Simulation summary

When tetragonal ZrRhAg2 [#139] is calculated with MS2, the density of states within about 0.2 eV of the Fermi energy is 0.270 states/eV per atom and the average Fermi velocity is 6.102 10⁵ m/s.
When hexagonal TiRuWN3 [#174] is calculated with MS-B86bl, the density of states within about 0.2 eV of the Fermi energy is 0.453 states/eV per atom.
We ran optB86b-vdW on Hf5In [P-62m] and found that its density of states within about 0.2 eV of the Fermi energy is 0.677 states/eV per atom.
We ran DFT (r2SCAN) on tetragonal TaPd [#123] and found that its density of states within about 0.2 eV of the Fermi energy is 0.733 states/eV per atom, its average Fermi velocity is 5.512 10⁵ m/s, its Drude ħω_p (rms average over x, y and z) is 6.596 eV, its bare in-plane plasma frequency ω_p,ab is 6.598 eV, its c-axis Drude plasma frequency is 6.592 eV and its direction-averaged resistivity scaling figure of merit (ρ_0λ) is 7.275 10⁻¹⁶ Ω m².